surface reaction SiFN(CH3)2_ads → SiN(CH3)2_ads + F_ads on C54-type TiSi2(131) terminated by both Si and Ti atoms (axis convention a < b < c) by rev-vdW-DF2 (remark: not checked against measurements) => energy of reaction with all species adsorbed separately -0.60 eV
H-covered Si0.5Ge0.5(100) surface (2×1, 1 H on each dimer atom), etch step (*Ge)2(*SiH)Ge• + IF5(g) → (*Ge)2(*SiH)GeF + IF4(g) (the dangling bond taking F from IF5), periodic slab with a lateral area of 1.22 nm² by r2SCAN+rVV10 (remark: not checked against measurements; one random arrangement of the alloy; other bonds change too) => E(separated products) − E(separated reactants) -0.74 eV, energy of the adsorbed products relative to the separated reactants -2.38 eV, energy required to desorb the volatile reaction product 1.64 eV
diamond (111) (H-terminated apart from the reacting site), reaction SiH2(g) → SiH2* (addition to dangling bonds; the Si atom bridges the two sites) at two neighbouring top atoms (bare C and bare C), 0.88 nm² slab cell by rev-vdW-DF2//r2SCAN+rVV10 (remark: not checked against measurements; a structure isn't fully relaxed; its electronic state is in doubt) => product energy referenced to the separated reactants -4.20 eV
reaction Al(CH3CH(CH2)CH3)2(Cp)* → Al(CH3CH(CH2)CH3)(Cp)* + CH3CH(CH2)CH3* on Al-terminated D023-ZrAl3(110) by rev-vdW-DF2 (remark: this method puts whole depositions too far uphill) => energy of reaction with all species adsorbed separately -0.47 eV
loss of one Br atom from adsorbed MoBr3 to the surface, forming MoBr2* and Br*, on Si-terminated Mo5Si3(110) by optB88-vdW//rev-vdW-DF2 (remark: this method puts whole depositions too far uphill) => energy of reaction with all species adsorbed separately -0.33 eV
C–SiI3 bond scission in cyclo[CH(SiI3)CHCHCHCH]* giving (Cp)* + SiI3* on Mo/Si-terminated tetragonal MoSi2(110) by rev-vdW-DF2 (remark: not checked against measurements) => energy of reaction with all species adsorbed separately -0.94 eV
reaction Ni(iPr-dad)2* + O* → Ni(iPr-dad)* + CH3CH(CH3)NCH(O)CHNCH(CH3)CH3* on Ni(111), iPr-dad: 1,4-diisopropyl-1,4-diazabutadiene by rev-vdW-DF2 (remark: this method puts whole depositions too far uphill) => energy of reaction with all species adsorbed separately 0.36 eV
reaction of adsorbed H2O with adsorbed Cl to give adsorbed HCl and adsorbed OH on Ru(0001) pre-covered with 5.9 Cl atoms per nm², simulation cell of 1.02 nm² in the surface plane by RPBE//rev-vdW-DF2 (remark: not checked against measurements) => energy of reaction with all species adsorbed separately 1.27 eV
surface reaction CHC(ads) → C2(ads) + H(ads) on ScSi(010) with mixed Sc/Si termination (c < a < b) by rev-vdW-DF2 (remark: not checked against measurements) => energy of reaction with all species adsorbed separately -0.18 eV
the reaction cyclo[C(CH3)(O)CHCHCHCH]* → (MeCp)* + O* on Pt(111) by RPBE//rev-vdW-DF2 (remark: not checked against measurements) => energy of reaction with all species adsorbed separately 0.03 eV
ZnF2(110), ligand transfer F* + Hacac → acac* + HF, which hands acac to a top Zn atom (originally bonded to 5 F), lateral cell area of 1.65 nm² by RPBE//r2SCAN+rVV10 (remark: not checked against measurements; the product has a lower form) => E_rxn, isolated reactants to isolated products 0.98 eV, desorption energy of the gaseous reaction product 0.23 eV
the reaction SiHOC(CH3)(CHC(CH3)(O))* → acac* + SiH* on Ir(100), acac: acetylacetonate by r2SCAN+rVV10//rev-vdW-DF2 (remark: not checked against measurements) => energy of reaction with all species adsorbed separately -0.68 eV